Simulation summary

Compound, Space group, Case, Theory, Remark, CBM depth below vacuum [eV], experiment
low cristobalite (SiO2), -, "(001) face, 5.3 Å thick film", PBE, -, 4.60, "SiO2 (amorphous): electron affinity = 0.9 eV (300 K, approximate)"
cubic BaCl2(110) surface, "Fm-3m, no. 225", 12.9 Å thick film, PBEsol+D3(BJ), -, 0.53, -
Al1 As1, -, "(110) surface slab, ≈8 Å thick, As → P substitution at the outermost As sites", rVV10, -, 4.39, -
Br1 Cl1 K2(110) surface, "P4/mmm, no. 123", 6.6 Å thick film, HSE06@PBE, -, 1.31, -
S1 Se1 Ti1, -, "neutral missing Se atom in a sheet, 36-atom host supercell", HSE06, doubtful, 5.12, -
Co2 Nb1 S2 Sb1(100) surface, "Pmn21, no. 31", 3.6 Å thick film, PBEsol, -, 4.60, -
PbCdTe2, R3m, "sheet, 2 layers", PBE+D3(BJ), doubtful, 4.66, -
Al2 Ca1 Pb1 Si1(11-20) surface, "P3m1, no. 156", 4.3 Å thick film, revPBE, -, 3.13, -
BN, F-43m, "(110) surface, 11.5 Å film", r²SCAN+rVV10, -, 3.87, "BN (cubic, F-43m): electron affinity = -0.3 eV"
TaGe2Sb, R3m, "(11-20) surface, 3.7 Å film", PBEsol, -, 4.41, -
Mg2 S1 Se1(11-20) surface, "P3m1, no. 156", 8.3 Å thick film, PBE, -, 3.30, -
As2 Ga3 P1(100) surface, "Imm2, no. 44", 4.0 Å thick film, revPBE, -, 3.36, -
3R-MoSe2, -, "2D sheet, 3-layer", LDA+SOC, doubtful, 4.25, -
zinc-blende GaAs(110) surface, "F-43m, no. 216", 8.1 Å thick film, PBE, -, 3.88, "electron affinity = 4.07 eV (single crystal, (110) face, photoelectric threshold minus gap)"
Hf2 Se6 Zr1, "C2/m, no. 12", "2D sheet, 2-layer", rev-vdW-DF2, -, 5.32, -
Bi1 Sb1 Se3, -, "As substituting for Bi in a sheet, 1 out of 7", PBE, -, 4.83, -
Al2 As1 P1(11-20) surface, "R3m, no. 160", 6.0 Å thick film, PBE, -, 5.08, -
Cd2 S1 Se1(11-20) surface, "P3m1, no. 156", 4.3 Å thick film, revPBE+D3(BJ), -, 3.60, -
Bi1 Sb3 Sn2 Te8, "Cm, no. 8", "2D sheet, 1-layer slab", HSE06@PBE, -, 4.08, -
O4 Ti1 Zr1(110) surface, "C2/m, no. 12", 3.7 Å thick film, r2SCAN, -, 3.41, -
Br1 Ge2 N1, -, 2D sheet, SCAN, -, 4.36, -
Ag1 S2 Sc1(11-20) surface, "R3m, no. 160", 7.5 Å thick film, PBE, -, 3.99, -
S3 Se2 Zn5(100) surface, "C2, no. 5", 17.3 Å thick film, HSEsol, -, 4.09, -
3R-WS2, R3m, "sheet, 5 layers", PBE, doubtful, 3.89, -
α-PbO2-type SnO2, Pbcn, "(100) surface, 7.2 Å film", PBE, -, 6.69, SnO2 (P42/mnm): electron affinity = 4.8 eV
In2 Se1 Te1, "R3m, no. 160", "2D sheet, 2-layer", HSE06@PBE, doubtful, 4.03, -
Ge2PBr, -, "neutral Ge vacancy (5-fold site) in a sheet, under +2% of biaxial strain in its plane, 32-atom cell", PBEsol, doubtful, 5.32, -
clausthalite (PbSe), -, "(001) face, 9.3 Å thick film", r2SCAN, -, 3.56, PbSe (Fm-3m): electron affinity = 4.2 eV
Ga1 In1 S1 Se1, "Cm, no. 8", "2D sheet, 1-layer slab", HSE06@PBE, doubtful, 3.92, -
vacancy-ordered double perovskite Cs2SnCl6(110) surface, "Fm-3m, no. 225", 7.3 Å thick film, HSE06@PBE, -, 3.90, -
beta-Si3N4, P63/m, "(0001) surface, 4.4 Å film", PBEsol, -, 4.77, Si3N4 (amorphous): electron affinity = 2.1 eV
Mo1 Se3 Te1 W1, -, 2D sheet, PBE, doubtful, 3.99, -